Simulation summary

We ran rev-vdW-DF2 on an ordered monolayer of the carboxylic acid C7H5F9O2 (R-COOH → RCOO* + ½ H2, R = 1H,1H,2H,2H-perfluorohexyl) on clean Al(111) (2.9 molecules/nm², 1 per cell) (remark: not checked against measurements) and found that its work function of the bare surface is 4.22 eV.
We ran optB88-vdW on rev-vdW-DF2 geometries on an ordered monolayer of the thiol C6HF5S (R-SH → RS* + ½ H2, R = pentafluorophenyl) on bare Cu(100) (3.16 molecules per nm², 2 per cell) (remark: not checked against measurements; noisy by about 0.05 eV) and found that its work function of the bare surface is 4.82 eV.
We ran rev-vdW-DF2 on an ordered monolayer of the carboxylic acid C5H10O2 (R-COOH → RCOO* + ½ H2, R = butyl) on clean Ir(111) (5.24 molecules/nm², 1 per cell) (remark: not checked against measurements) and found that its work function of the bare surface is 5.79 eV.
We ran optB88-vdW on rev-vdW-DF2 geometries on an ordered monolayer of the carboxylic acid C12H22O2 (R-COOH → RCOO* + ½ H2, R = undec-10-enyl) on clean Rh(111) (5.36 molecules/nm², 1 per cell) (remark: not checked against measurements; noisy by about 0.05 eV) and found that its work function of the bare surface is 5.47 eV.
When an ordered monolayer of the carboxylic acid C5H10O2 (R-COOH → RCOO* + ½ H2, R = butyl) on clean Nb(110) (3.72 molecules/nm², 2 per cell) is calculated with optB88-vdW on rev-vdW-DF2 geometries (remark: not checked against measurements; noisy by about 0.05 eV), the work function of the bare surface is 4.70 eV.